Simulation summary

Calculations on spinel zinc thiochromite with DFT-HSE06 (remark: the highest polar mode's) yield a TO phonon frequency at Γ of 382 cm^-1.

When RbF (Fm-3m) is measured, the band gap is 10.3 eV (rock salt, mostly low-temperature values). With QSGW with the vertex, we obtain for B1 rubidium fluoride (structure from r2SCAN relaxation) a computed bandgap energy of 10.87 eV.